compound & symmetry & method & result \\
\hline
Pt$_{5}$GaP (001) surface & P4/mmm & r2SCAN+rVV10 & work function Φ 5.7 eV \\
Th₄BaN₅ & P4/nmm & r2SCAN+rVV10 & ρ 10.42 g/cm3; energy relative to competing phases 54 meV atom⁻¹; cohesive energy (E$_{coh}$) 6.83 eV atom⁻¹; N(E$_{F}$) 0.29 per eV per atom \\
actinium sesquioxide (01$\bar{1}$1) surface & P$\bar{3}$m1 & DFT (r2SCAN) & surface energy σ 0.7 J/m² \\
PdInSn & F-43m & DFT (r2SCAN) & ρ 8.50 g/cm3; energy relative to competing phases -15 meV atom⁻¹; cohesive energy (E$_{coh}$) 3.67 eV atom⁻¹; N(E$_{F}$) 0.33 per eV per atom \\